Simulation summary

1. HfZrN (Cmmm), uniaxial strain ∥ [010]: -2%: r2SCAN meta-GGA lattice constant a 7.563 Å, length of lattice vector b 7.514 Å, c lattice constant 3.290 Å, ρ 10.08 g/cm3, mean distance to the closest neighbouring atom 2.228 Å, shortest N–neighbor distance in the first coordination shell 2.224 Å
2. Cd2SeTe (P-6m2): DFT-LDA density of states within about 0.2 eV of the Fermi energy 0.177 states/eV per atom, average v<sub>F</sub> 4.185 10⁵ m/s